Calculated properties

B1 lutetium nitride by HSE06 => calculated electronic band gap 0.8 eV; vs measured: band gap = 1.6 eV (rock-salt)
Nb5Mo3 (Im-3m), spin-orbit: if heavy by anisotropic Eliashberg theory in r²SCAN => anisotropic Migdal–Eliashberg critical temperature Tc (r²SCAN, SOC-corrected where applicable) 1.0 K
titanium dioxide-II, temperature: 300, bands: hse06, carriers: holes, doping: 19 by perturbation theory (r²SCAN) => electronic relative permittivity εel provided to AMSET 6.7
Mg1 Sb1 Zr1 (#62) by r²SCAN (remark: the magnetic order is undecided) => net spin moment 0.2 μB per atom
Cu3 Mn1 (#221) by r²SCAN => modulus of rigidity 53 GPa, Young's modulus E 142 GPa
Hf1 N2 Th1 (#166) by GGA-PBEsol => K0 225 GPa
Ag1 Ca4 Pd3 (#229) by r²SCAN => volumetric mass density 5.47 g cm⁻³, energy above the convex hull of competing phases 29 meV per atom, atomization energy per atom 3.51 eV per atom, N(EF) 0.31 per eV per atom
Bi2 La4 O9 (#1) by r²SCAN => κ_lat along the a axis at 300 K from the phonon Boltzmann equation in r2SCAN 1.31 W m-1 K-1, κph(300 K) parallel to b from the Peierls–Boltzmann equation at the r²SCAN level 1.44 W m-1 K-1, phonon thermal conductivity along the c axis at 300 K from r2SCAN Boltzmann transport calculations 1.13 W m-1 K-1, phonon mean-free-path at a normalised accumulated thermal conductivity of 0.5 at 300 K (Peierls–Boltzmann equation, r²SCAN) 21.5 nm, average LTC at 300 K excluding isotope scattering, from r2SCAN Boltzmann transport calculations 1.29 W m-1 K-1, relative weight of four-phonon processes in the scattering of heat-conducting phonons at 300 K (r2SCAN Boltzmann transport) 16.4 %
monoclinic lanthanum dititanate by r²SCAN => κ_lat along the a axis at 300 K from the phonon Boltzmann equation in r2SCAN 2.36 W m-1 K-1, κph(300 K) parallel to b from the Peierls–Boltzmann equation at the r²SCAN level 2.11 W m-1 K-1, phonon thermal conductivity along the c axis at 300 K from r2SCAN Boltzmann transport calculations 1.14 W m-1 K-1, phonon mean-free-path at a normalised accumulated thermal conductivity of 0.5 at 300 K (Peierls–Boltzmann equation, r²SCAN) 8.6 nm, average LTC at 300 K excluding isotope scattering, from r2SCAN Boltzmann transport calculations 1.86 W m-1 K-1, relative weight of four-phonon processes in the scattering of heat-conducting phonons at 300 K (r2SCAN Boltzmann transport) 9.7 %
Co1 Ga2 Zn1 (#136) by r²SCAN => mean atomic volume 15 A^3/atom
LuS2 (P-1) by r²SCAN => mean atomic volume 22 A^3/atom
Al8 Fe3 Mg9 O48 Si12 (#5) by r²SCAN+U => percentage of the positive CTE contribution offset by negative-Grüneisen modes at 300 K (r2SCAN+U) 0.00 %, average linear thermal expansivity at T = 300 K from a full QHA calculation with r2SCAN+U 10.3 ppm/°C, adiabatic-to-isothermal elastic relaxation strength at 300 K calculated with r2SCAN+U 14.78 parts per thousand
YbTa2O6 (Pnma), temperature: 300 by Boltzmann equation in r²SCAN => r2SCAN direction-averaged lattice thermal conductivity κL at 300 K 7.06 W m-1 K-1, 300 K lattice thermal conductivity (LTC) in the lowest-κ direction from r2SCAN Boltzmann transport calculations 5.33 W m-1 K-1, lattice thermal conductivity anisotropy ratio κ_max/κ_min at 300 K (BTE, r2SCAN) 1.90, mode-averaged phonon linewidth normalized by frequency at 300 K with the r2SCAN meta-GGA 1.7 %, wave-like tunneling fraction of the lattice thermal conductivity at 300 K from the Boltzmann transport equation with r2SCAN 6.20 %
Ca3Mg2P2S2 (R-3m), temperature: 300, grain: 20 by Boltzmann equation in PET-MAD, on a structure that the potential relaxed and DFT didn't => average lattice thermal conductivity at 300 K from the Boltzmann transport equation with a machine-learned potential 7.38 W m-1 K-1, lattice thermal conductivity along the most conductive direction at 300 K from the Boltzmann transport equation with a machine-learned potential 7.97 W m-1 K-1, lattice thermal conductivity along the least conductive direction at 300 K (BTE, machine-learned potential) 6.20 W m-1 K-1, ratio of maximum to minimum directional lattice thermal conductivity at 300 K from the Boltzmann transport equation with a machine learning interatomic potential 1.29, average lattice thermal conductivity without isotope scattering at 300 K from the Boltzmann transport equation with a machine-learned interatomic potential 7.58 W m-1 K-1, mean ratio of phonon linewidth to phonon frequency at 300 K from the Boltzmann equation with MLIP force constants 1.08 %
Si6 Ta2 W1 (#139), (109) facet by r²SCAN+rVV10 => WF 4.4 eV
B4 Ca1 Hg1 O10 Sr2 (#2) by HSE06 => calculated electronic band gap 4.0 eV
B2 Ca1 Ge2 O12 Zr2 (#148) by r²SCAN => formation energy per atom -2.8 eV per atom
Ge1 Si1 Tc6 (#123) by GGA-PBEsol => mean atomic volume 14 A^3/atom
Au5 Sc4 Zr1 (#12), (530) facet by r²SCAN => WF 3.5 eV
B4 Ni1 Sm1 (#65) by r²SCAN => mean atomic volume 10 A^3/atom
Al1 Sb1 Te1 Zn1 (#160) by r²SCAN => K0 52 GPa
Ag1 Cu2 Na1 O4 (#2) by r²SCAN+U => formation energy per atom -0.8 eV per atom
As2 Cd1 In1 K1 (#62) by HSE06+D3 => formation energy per atom -0.4 eV per atom
B6 Ru1 Y2 (#55) by r²SCAN => degree of cancellation of the positive thermal expansivity contribution by negative-γ phonon modes at T = 300 K (r2SCAN meta-GGA) 0.00 %, αV/3 at 300 K (r2SCAN, full QHA) 6.2 ppm/°C, thermal pressure slope ΔPth/ΔT from 300 to 1000 K (r2SCAN) 4.63 MPa/K